Computed values

Task: estimate the PBEsol ΔSCF on r²SCAN+rVV10 geometries result for a surface Hf atom (bonded to 5 O, and to O of the adsorbate; 0.9 Å below the adsorbate-free surface's top heavy atom) beside intact adsorbed EtOH on bare monoclinic-phase HfO2 (001) substrate (coverage 0.95 per nm²) (remark: its lab check passed, but had no case like this; the surface is metastable, as it has a lower form; at best metastable, as a reacted form is lower; less sure for a transition metal in a compound).
Answer: binding energy offset of the hafnium 4f7/2 photoemission peak from the substrate's own peak 0.11 eV